r2SCAN gives Ta substituting for Al at the Σ9 (221)[1-10] symmetric tilt grain boundary in CsCl-type NiAl (one solute atom per 0.74 nm²) (remark: not checked against measurements) a segregation energy from a substitutional site in bulk NiAl (negative if bound) (most stable site) of -0.79 eV.

r2SCAN gives Ru substituting for Ni at the coincidence interface of NiAl(110) with Ru(0001) (one solute atom per 0.93 nm², matched at 8:15 surface cells, rotated by 30°, Ru strained by -0.2% and -2.2%) (remark: not checked against measurements; an idealized interface, with no sites tried inside the Ru) a segregation energy from a substitutional site in bulk NiAl (negative if bound) (most stable site) of -0.12 eV.